Simulation summary

We ran r²SCAN+U+rVV10 on Cu<sub>2</sub>Si<sub>2</sub>O<sub>5</sub> in P2/c and found that its ΔH<sub>f</sub> is -2.17 eV/atom. We ran DFT (r2SCAN) on the (010) surface of Ta3Co2PtAu in Cmmm and found that its surface energy is 1.70 J/m². When Ra<sub>4</sub>HfZr<sub>2</sub>TaO<sub>12</sub> in P4/mmm is calculated with DFT (r2SCAN), the cell volume per atom is 14.9 Å³/atom. When CoRh2O4 in Fd-3m is calculated with r²SCAN+U, the compression modulus is 201 GPa. We ran DFT (LDA) on Ni<sub>8</sub>P (010) in Cmmm and found that its work function is 5.41 eV. When MnIrTe in F-43m is calculated with DFT (r2SCAN), the ΔH<sub>f</sub> is -0.28 eV/atom. When the (110) facet of NaSr(BF<sub>4</sub>)(SO<sub>4</sub>) in Pmmn is calculated with DFT (r2SCAN), the surface energy is 0.31 J/m². We ran DFT (r2SCAN) on BaAg5Al7 in Imm2 and found that its cell volume per atom is 18.7 Å³/atom. We ran DFT (LDA) on Rh<sub>3</sub>Sn<sub>4</sub>Sb<sub>3</sub>O<sub>20</sub> in Cmm2 and found that its cell volume per atom is 11.2 Å³/atom. When Mg<sub>3</sub>AsN in Imma is calculated with r²SCANh, the cell volume per atom is 14.8 Å³/atom. We ran HSEsol on Mg<sub>16</sub>Zn<sub>16</sub>OTe<sub>31</sub> in Cmm2 and found that its magnetic moment per atom is 0.00 Bohr magnetons per atom. We ran DFT (r2SCAN) on Tm<sub>8</sub>Ru<sub>3</sub>Pt<sub>21</sub> in Fm-3m and found that its compression modulus is 195 GPa. We ran r²SCAN+rVV10 on BaAg<sub>2</sub>SiSe<sub>4</sub> in I-42m and found that its magnetic moment per atom is 0.00 Bohr magnetons per atom. When Bi17IrMg18CaNa17 in P4mm is calculated with r²SCAN+rVV10 (remark: the magnetic order is undecided), the largest atomic magnetic moment is 0.10 μB, the saturation magnetization is 0.01 T and the abs((N_↑ − N_↓)/(N_↑ + N_↓)) at E<sub>F</sub> is 95 %. We ran DFT (r2SCAN) on Nb<sub>4</sub>Ge<sub>4</sub>Sb<sub>3</sub>Te in P4mm and found that its G is 82 GPa and its modulus of elasticity is 202 GPa. When Ru<sub>3</sub>SeS<sub>5</sub> in P2<sub>1</sub>2<sub>1</sub>2<sub>1</sub> is calculated with DD-r²SCANH with spin-orbit coupling, the calculated energy band gap is 1.17 eV.